Computed values

r2SCAN+SOC predicts that Ag<sub>3</sub>Pt<sub>3</sub>Mo<sub>2</sub> (Amm2) has a density of states within about 0.2 eV of the Fermi level of 0.941 states/eV per atom.